HSE06 on r2SCAN geometries run on indium gallium oxide (amorphous, 1 In per 1 Ga), Ga atom (neighbours O at 1.87, 1.88, 1.88, 1.93 and 2.11 Å; nearest metal Ga at 3.12 Å; 5.09 Å from the defect) at an O vacancy with one H 3.4 Å away (charge 0; as H on metal; the missing O was bonded to 3 In and 1 Ga; the metals nearest to the vacant site are In at 1.6 Å, Ga at 2.2 Å, In at 2.3 Å, In at 3.3 Å and Ga at 3.6 Å) (remark: not checked against measurements; a learned potential made the glass; this method's Ga and In couplings were 30 to 70% too small in two measured radicals; the isotropic part lacks core polarization; this form is never the stable one in HSE06) finished: isotropic ⁶⁹Ga hyperfine coupling = 25.2 MHz, principal ⁶⁹Ga hyperfine value (smallest in size) = 23.3 MHz, principal ⁶⁹Ga hyperfine value (middle in size) = 23.6 MHz, principal ⁶⁹Ga hyperfine value (largest in size) = 28.7 MHz